| Crystal | Space group | System | Theory | Result |
|---|---|---|---|---|
| CaNi₃Si₂ | P6/mmm, No. 191 | (101̄0) in-plane biaxial strain of -2% | PBEsol | density of states N(E) averaged over approximately EF ± 0.2 eV 0.604 states/eV per atom; E(ε) − E(0) 10.59 meV atom⁻¹; mean in-plane stress (negative in compression) -6.334 GPa |
| Rh₄NiCu | P3m1, No. 156 | -2.4% strain along [0001], no Poisson relaxation | PBEsol | density of states N(E) averaged over approximately EF ± 0.2 eV 1.483 states/eV per atom; spin polarisation of the electronic states near the Fermi level -2.99 %; maximum spin magnetic moment on a single atom 0.657 μ_B; longitudinal stress in uniaxial tension (+) or compression (−) -10.43 GPa |
| HfMoSi₂C₄ | P3m1, No. 156 | in the TiMoSi₂C₄ lattice | LDA | density of states N(E) averaged over approximately EF ± 0.2 eV 0.295 states/eV per atom |
| ordered SnHgSe₀.₅Te₁.₅ | R3̄m, No. 166 | - | PBEsol | density of states N(E) averaged over approximately EF ± 0.2 eV 0.329 states/eV per atom |
| A15 Nb₃Si | Pm3̄n, No. 223 | - | LDA | density of states N(E) averaged over approximately EF ± 0.2 eV 1.367 states/eV per atom |
| Hf₆CuTeSe | P6̄, No. 174 | - | PBEsol | density of states N(E) averaged over approximately EF ± 0.2 eV 0.501 states/eV per atom |
| VHf₂SeS₅ | Cm, No. 8 | - | TM | density of states N(E) averaged over approximately EF ± 0.2 eV 0.349 states/eV per atom; spin polarisation of the electronic states near the Fermi level 92.29 %; maximum spin magnetic moment on a single atom 1.170 μ_B |
| W₂Si₃C₅ | Imm2, No. 44 | - | PBEsol | density of states N(E) averaged over approximately EF ± 0.2 eV 0.410 states/eV per atom |